- cubic NbC (niobium(IV) carbide) (space group Fm$\bar{3}$m), migration of the N interstitial: r2SCAN+rVV10 on rescaled r2SCAN geometries (remark: not checked against measurements; the barrier differs much at the rougher settings that chose the path) E$_{m}$ (3D diffusion, without ZPE) 1.03 eV, E$_{m}$ for 3D diffusion (incl. r2SCAN ZPE) 0.98 eV
- orthorhombic IrSi (iridium monosilicide) (space group Pnma), migration of the Br interstitial, resting state: Br_Si + kicked-out Si: r²SCAN (remark: not checked against measurements; the lowest interstitial has a host atom off its site, which may take a high barrier to reach; the small cell strains the interstitial, raising its energy; the small cell strains the saddle, raising its energy) E$_{m}$ (3D diffusion, without ZPE) 1.65 eV, ZPE-corrected migration barrier for 3D diffusion 1.64 eV
- hexagonal Ta$_{2}$AlC (space group P6$_{3}$/mmc), migration of the N interstitial: PBEsol on rescaled r2SCAN geometries (remark: not checked against measurements) E$_{m}$ (3D diffusion, without ZPE) 6.22 eV, E$_{m}$ for 3D diffusion (incl. r2SCAN ZPE) 6.21 eV
- orthorhombic MoN (molybdenum mononitride) (space group Pnma), migration of the C interstitial, resting state: C_N + kicked-out N: RPBE on rescaled r2SCAN geometries (remark: not checked against measurements; a lower path may have been missed; reaching this path from the most stable site may cost more) E$_{m}$ (3D diffusion, without ZPE) 3.73 eV, E$_{m}$ for 3D diffusion (incl. r2SCAN ZPE) 3.71 eV
- hexagonal MoP (molybdenum monophosphide) (space group P$\bar{6}$m2), migration of the O interstitial: r2SCAN+rVV10 on rescaled r2SCAN geometries (remark: not checked against measurements) E$_{m}$ (3D diffusion, without ZPE) 2.39 eV, E$_{m}$ for 3D diffusion (incl. r2SCAN ZPE) 2.37 eV
- cubic NiSi$_{2}$ (nickel disilicide) (space group Fm$\bar{3}$m), migration of the H interstitial: r2SCAN+rVV10 on rescaled r2SCAN geometries (remark: not checked against measurements; reaching this path from the most stable site may cost more) E$_{m}$ (3D diffusion, without ZPE) 0.26 eV, E$_{m}$ for 3D diffusion (incl. r2SCAN ZPE) 0.26 eV
- hexagonal Ti$_{2}$AlC (space group P6$_{3}$/mmc), migration of the N interstitial: r²SCAN (remark: not checked against measurements; reaching this path from the most stable site may cost more) E$_{m}$ (3D diffusion, without ZPE) 3.65 eV, ZPE-corrected migration barrier for 3D diffusion 3.62 eV
- hexagonal Ta$_{5}$N$_{6}$ (space group P6$_{3}$/mcm), migration of the F interstitial: r²SCAN (remark: not checked against measurements; the real crystal is probably full of vacancies, unlike this ideal one) E$_{m}$ (3D diffusion, without ZPE) 3.42 eV, ZPE-corrected migration barrier for 3D diffusion 3.43 eV
- hexagonal Ti$_{5}$Si$_{3}$ (pentatitanium trisilicide) (space group P6$_{3}$/mcm), migration of the N interstitial: r²SCAN (remark: not checked against measurements) E$_{m}$ (3D diffusion, without ZPE) 4.48 eV, ZPE-corrected migration barrier for 3D diffusion 4.47 eV
- tetragonal Ta (tantalum metal) (space group P4$_{2}$/mnm), migration of the B interstitial: RPBE on rescaled r2SCAN geometries (remark: the same calculation in r2SCAN missed its lab check on diffusivities) E$_{m}$ (3D diffusion, without ZPE) 1.01 eV, E$_{m}$ for 3D diffusion (incl. r2SCAN ZPE) 0.98 eV
- orthorhombic Mo$_{2}$C (molybdenum hemicarbide) (space group Pbcn), migration of the F interstitial: PBEsol on rescaled r2SCAN geometries (remark: not checked against measurements) E$_{m}$ (3D diffusion, without ZPE) 1.93 eV, E$_{m}$ for 3D diffusion (incl. r2SCAN ZPE) 1.95 eV
- RuO2 (space group P42/mnm), He migration by the interstitial mechanism: PBEsol on rescaled r2SCAN geometries (remark: not checked against measurements; run without spin, though r2SCAN would give the crystal moments) E$_{m}$ (3D diffusion, without ZPE) 1.50 eV, E$_{m}$ for 3D diffusion (incl. r2SCAN ZPE) 1.52 eV
- cubic Mo$_{3}$Al (space group Pm$\bar{3}$n), migration of the B interstitial: r2SCAN+rVV10 on rescaled r2SCAN geometries (remark: not checked against measurements) E$_{m}$ (3D diffusion, without ZPE) 0.60 eV, E$_{m}$ for 3D diffusion (incl. r2SCAN ZPE) 0.56 eV
- Ta2C (space group P-3m1), F migration by the interstitial mechanism: r²SCAN (remark: not checked against measurements) E$_{m}$ (3D diffusion, without ZPE) 5.26 eV, ZPE-corrected migration barrier for 3D diffusion 5.25 eV
- cubic RuTi (space group Pm$\bar{3}$m), migration of the Cl interstitial: r2SCAN+rVV10 on rescaled r2SCAN geometries (remark: not checked against measurements) E$_{m}$ (3D diffusion, without ZPE) 1.29 eV, E$_{m}$ for 3D diffusion (incl. r2SCAN ZPE) 1.27 eV
- IrO2 (space group P42/mnm), Cl migration by the interstitial mechanism, at rest Cl takes a site of O and pushes that atom out: RPBE on rescaled r2SCAN geometries (remark: not checked against measurements; an unconverged hop may be higher; a lower path may have been missed; reaching this path from the most stable site may cost more) E$_{m}$ (3D diffusion, without ZPE) 1.07 eV, E$_{m}$ for 3D diffusion (incl. r2SCAN ZPE) 1.06 eV